H-covered Si(100)-p(2×1) with all dimers doubly occupied (one H per dimer Si), surface Si atom (bonded to H and 3 Si; 1.4 Å below the adsorbate-free surface's top heavy atom) beside intact adsorbed MoOCl4, at a coverage of 0.85/nm² by PBEsol ΔSCF on r²SCAN+rVV10 geometries (remark: its lab check passed, but had no case like this; partly dissociated, with a bond stretched by over 18%; at best metastable, as a reacted form is lower; a bond of the surface opens) → BE(Si 2p3/2) relative to E_vac of the surface prior to adsorption (single-line experimental calibration) 104.07 eV, silicon 2p3/2 core-electron binding energy shift (ΔCEBE) from the same level in the substrate 0.08 eV
amorphous HfO2 with 6.7 OH per nm², Si atom (bonded to C and 3 Cl, and to O of the surface) of intact adsorbed SiMeCl3, coverage 0.84 per nm² by r²SCAN ΔSCF on r²SCAN+rVV10 geometries (remark: its lab check passed, but had no case like this; one small patch, and a learned potential made the glass; at best metastable, as a reacted form is lower; a bond of the surface opens) → BE(Si 2p3/2) relative to E_vac of the surface prior to adsorption (single-line experimental calibration) 107.19 eV
bare Ru(0001) slab, Si atom (bonded to 2 C and 2 Cl) of intact adsorbed SiMe2Cl2, at a coverage of 0.99/nm² by r²SCAN ΔSCF on r²SCAN+rVV10 geometries (remark: its lab check passed, but had no case like this; at best metastable, as a reacted form is lower) → Si 2p3/2 binding energy (referenced to the Fermi level, calibrated to one measured line) 102.32 eV
bare (11-20) face of 4H-SiC, surface Si atom (bonded to 3 C, and to O of the adsorbate; 0.1 Å below the adsorbate-free surface's top heavy atom) beside intact adsorbed MeOH, at a coverage of 0.93/nm² by r²SCAN ΔSCF on r²SCAN+rVV10 geometries (remark: at best metastable, as a reacted form is lower) → BE(Si 2p3/2) relative to E_vac of the surface prior to adsorption (single-line experimental calibration) 105.74 eV, silicon 2p3/2 core-electron binding energy shift (ΔCEBE) from the same level in the substrate 0.21 eV, ΔBE_initial(Si 2p3/2) vs. substrate peak -0.04 eV, final-state (screening) contribution to the Si 2p3/2 binding energy shift from the substrate line 0.25 eV
pristine TiN(100), Si atom (in I3Si; bonded to 3 I, and to Ti of the surface) of reacted SiI4 (split into I3Si (on Ti) and I (on Ti)), at a coverage of 0.86/nm² by PBEsol ΔSCF on r²SCAN+rVV10 geometries (remark: its lab check passed, but had no case like this; other products may be lower) → Si 2p3/2 binding energy (referenced to the Fermi level, calibrated to one measured line) 101.08 eV
α-cristobalite SiO2(101) with 4.9 OCH3 per nm², Si atom (in C3H9Si; bonded to 3 C, and to O of the surface) of reacted SiMe3(NMe2) (split into C3H9Si (on O) and C3H9N (with CH3 from the slab, with no bond to the surface)), coverage 0.61 per nm² by r²SCAN ΔSCF on r²SCAN+rVV10 geometries (remark: its lab check passed, but had no case like this; other products may be lower) → BE(Si 2p3/2) relative to E_vac of the surface prior to adsorption (single-line experimental calibration) 105.54 eV, silicon 2p3/2 core-electron binding energy shift (ΔCEBE) from the same level in the substrate -2.07 eV, ΔBE_initial(Si 2p3/2) vs. substrate peak -1.73 eV, final-state (screening) contribution to the Si 2p3/2 binding energy shift from the substrate line -0.34 eV
bare Al(111), Si atom (bonded to 3 Cl and Si) of intact adsorbed Si2Cl6, coverage 0.91 per nm² by PBEsol ΔSCF on r²SCAN+rVV10 geometries (remark: its lab check passed, but had no case like this; partly dissociated, with a bond stretched by over 18%; at best metastable, as a reacted form is lower) → Si 2p3/2 binding energy (referenced to the Fermi level, calibrated to one measured line) 102.26 eV
H-covered Ge(100)-p(2×1) with all dimers doubly occupied (one H per dimer Ge), Si atom (in Cl3Si; bonded to 3 Cl, and to Ge of the surface) of the adsorbed product of the step Ge-H* + SiCl4 → Ge-SiCl3* + HCl, at a coverage of 0.78/nm² by HSE06 ΔSCF on r²SCAN+rVV10 geometries (remark: its lab check passed, but had no case like this; the product may have lower forms) → BE(Si 2p3/2) relative to E_vac of the surface prior to adsorption (single-line experimental calibration) 107.04 eV
a-Al2O3 (7.2 F/nm²), Si atom (in Cl2HSi; bonded to H and 2 Cl, and to O of the surface) of reacted SiHCl3 (split into Cl2HSi (on O) and Cl (on Al)), at a coverage of 0.90/nm² by PBEsol ΔSCF on r²SCAN+rVV10 geometries (remark: its lab check passed, but had no case like this; one small patch, and a learned potential made the glass; the surface is metastable, as it has a lower form; other products may be lower) → BE(Si 2p3/2) relative to E_vac of the surface prior to adsorption (single-line experimental calibration) 108.85 eV